With PET-MAD-S 1.6 (machine-learned potential), we obtain for Hf substituting for La (14-fold site) in La3Ir2 [R-3] (1 in 18) a substitutional energy of 0.09 eV.

With GAM, we obtain for CdHg2ZnS4 [P3m1, trigonal] a calculated E_g^dir of 0.648 eV.

Calculations on a neutral missing potassium atom in KLa2TaO6 [C2/m, monoclinic] (40 atoms per supercell, pure elements as reference) with r²SCAN yield an energy of formation of 4.29 eV.

With PBEsol, we obtain for hexagonal HoH3O3(0001) (film 3.5 angstroms in thickness) an ionization potential of 3.70 eV.

Calculations on a slab cut parallel to the (100) plane of Ta4Cr (parent-cubic {210} orientation, with a thickness of about 7 Å) with HSE06 yield a calculated band gap of 0.00 eV.

Calculations on Fe4RhPd4 [I4/mmm, tetragonal] with PBEsol yield a cell volume per atom of 13.3 A^3/atom.

Calculations on Nb6CuAsP [P-6, hexagonal] with PBEsol (remark: doubtful: the cell and its end members may not have kept one structure) yield a ΔH_mix relative to Nb6CuP2 (P-62m) and Nb6CuAs2 (P-62m) of -23.55 meV per atom.

With PBEsol, we obtain for a zinc-on-ruthenium substitution in orthorhombic ruthenium diboride (1 in every 8 substituted) a substitutional energy of 3.21 eV.

With r2SCAN+D3(BJ), we obtain for ordered WSe1.5Te0.5 [P2/m, monoclinic] an E_form of -0.47 eV atom⁻¹.

Calculations on an isolated sheet of ordered SnS0.25Se1.75 [Cm, monoclinic] (1L) with LDA yield a hole effective mass m_h* harmonically averaged over directions of 0.334 m_e.

With HSE06, we obtain for the (010) surface of Y2Se2Te [Immm] (8.4 Å film) a specific surface energy of 0.36 J m-2.

Calculations on a neutral missing germanium atom (next to 4 Ni, 4 Pd and 1 Si) in PdNi2Ge2Si [P4mm, tetragonal] (24 atoms per supercell, pure elements as reference) with PET-OMat-S (machine-learned potential) yield an energy of formation of -0.25 eV.

Calculations on a sheet of 2H-WTe2 [P63/mmc] (3 layers) with r2SCAN+rVV10 yield a calculated band gap of 1.09 eV. Experiment gives WTe2 (1T', 6-layer polytype) a band gap of 0.06 eV (quantum spin Hall monolayer on bilayer graphene/6H-SiC, ARPES).

With HSE06, we obtain for Cd4Zn3S7 [Imm2, orthorhombic] an E_form of -0.85 eV atom⁻¹.

Calculations on a mercury-on-indium substitution in Mg3La3AuIn2 [P31m, trigonal] (1 in every 12 substituted) with r²SCAN yield a lattice parameter a of 7.771 Å, a c lattice constant of 4.742 Å, an average bond length at the dopant site (9 nearest neighbors) of 3.241 Å and a relative change in volume per atom of -0.373 %.

Calculations on Zr8NO2(10-10) [P-3m1, trigonal] (film 5.8 angstroms in thickness) with PBEsol yield a density of states within about 0.2 eV of the Fermi energy of 1.106 states/eV per atom.

With PBEsol+DMFT, we obtain for La2PdZnO6 [R-3, rhombohedral] a long-time d-shell moment in the paramagnet (maximum over sites) of 0.000 μB and a largest unscreened (instantaneous) d-shell local moment of 1.104 μB.

With SevenNet-l3i5 (machine-learned potential), we obtain for Ti5C4O [Immm, orthorhombic] a cell volume per atom of 10.2 A^3/atom.

With HSE06, we obtain for a neutral gallium-on-platinum antisite defect in Rh3PtGa2 [P2/m, monoclinic] (24-site supercell) a density of states within about 0.4 eV of the Fermi energy of 0.439 states/eV per atom.

With vdW-DF-cx, we obtain for a tin-on-aluminum substitution in CaAl2B2O7 [R32, rhombohedral] (1 in every 8 substituted) a total spin magnetic moment of the cell of 1 μB and a largest local magnetic moment (spin contribution) of 0.454 μB.

With PET-MAD-S 1.6 (machine-learned potential), we obtain for Ti6AuGa5(0 0 1) [Immm, orthorhombic] (film 5.9 angstroms in thickness) a specific surface energy of 1.77 J m-2.

Calculations on a bromine-on-sulfur substitution (site 2 of 10) in Hf2Zr2VS10 [P3m1, trigonal] (1 in every 30 substituted) with rVV10 (remark: doubtful: the moment doesn't fit the electron count, so bands are partly filled on this k-mesh) yield a total spin magnetic moment of the cell of 2.769 μB and a largest local magnetic moment (spin contribution) of 1.188 μB.

With r²SCAN, we obtain for Zn3Al4Ga [R-3m, rhombohedral] an E_form of 0.05 eV atom⁻¹.

Calculations on a (100) film of CaPd2InGa (about 9 Å thick (on the ordered crystal's own axes), with Si for the outermost Ga) with N12 yield a density of states within about 0.2 eV of the Fermi energy of 0.533 states/eV per atom.

With PBEsol, we obtain for BaSrNi4Zn6 [Amm2] a density of states within about 0.4 eV of the Fermi energy of 0.563 states/eV per atom and a ΔH_mix relative to SrNi2Zn3 (Cmcm) and BaNi2Zn3 (Cmcm) of 4.726 meV per atom.

Calculations on a slab cut parallel to the (100) plane of ScPd2Cu (~10 Å thick ({110} of the parent tetragonal lattice), outermost Cu replaced by Au) with PBEsol yield a density of states within about 0.2 eV of the Fermi energy of 0.432 states/eV per atom.

With r²SCAN, we obtain for a cobalt-on-mercury substitution in zincblende mercuric selenide (1 in every 27 substituted) (remark: doubtful: the moment doesn't fit the electron count, so bands are partly filled on this k-mesh) a total spin magnetic moment of the cell of 2.75 μB and a largest local magnetic moment (spin contribution) of 2.407 μB.

Calculations on a lithium-on-zinc substitution in TiCu4ZnAl2 [P4/mmm, tetragonal] (1 in every 4 substituted) with SG4 yield a density of states within about 0.4 eV of the Fermi energy of 0.388 states/eV per atom.

Calculations on a lead-on-iridium substitution in Sc6IrTe2 [P31m, trigonal] (1 in every 6 substituted) with r²SCAN yield a lattice parameter a of 7.752 Å, a c lattice constant of 3.869 Å, an average bond length at the dopant site (9 nearest neighbors) of 2.948 Å and a relative change in volume per atom of 1.108 %.

Calculations on a neutral sulfur-on-tellurium antisite defect in Zn3S2Te [Imm2, orthorhombic] (30-site supercell) with HLE17 yield a calculated maximum bandgap in the neighbourhood of the Fermi energy of 2.023 eV and a calculated energy gap between occupied and unoccupied states of 2.023 eV.

Calculations on Mg3MoN3(0 0 1) [Cmcm, orthorhombic] (film 4.4 angstroms in thickness) with r²SCAN yield an EA of 2.75 eV.

With HSE06+D3, we obtain for an isolated sheet of scandium triiodide [R-3, rhombohedral] (4-layer-thick film) an ionization potential of 6.91 eV.